We ran r²SCAN on Au8In (I4/mmm) (remark: doubtful) and found that its near-Fermi-level density of states (DOS, window half-width ≈ 0.2 eV) is 0.314 states/eV per atom. When NbW2Ge2Si4 (Fmm2) (-1.5% uniaxial strain along [010]) is calculated with MS-PBEl, the near-Fermi-level density of states (DOS, window half-width ≈ 0.2 eV) is 0.280 states/eV per atom.